First-principles data

Rh3MgCa2 (space group P63/mmc, #194) was studied in r2SCAN meta-GGA (remark: metallic, and in good metals electrons carry most of the heat), where its B/G equals 3.27, its longitudinal wave velocity equals 4.73 km/s, its sound velocity vT (shear mode) equals 2.20 km/s, its mean acoustic wave velocity equals 2.48 km/s, its characteristic Debye temperature Θ equals 279 K and its minimum lattice thermal conductivity equals 0.73 W/mK.
Co2ScB2C (space group I4/mmm, #139) was studied in r2SCAN meta-GGA (remark: metallic, and in good metals electrons carry most of the heat), where its B/G equals 2.21, its longitudinal wave velocity equals 7.87 km/s, its sound velocity vT (shear mode) equals 4.18 km/s, its mean acoustic wave velocity equals 4.67 km/s, its characteristic Debye temperature Θ equals 647 K and its minimum lattice thermal conductivity equals 2.0 W/mK.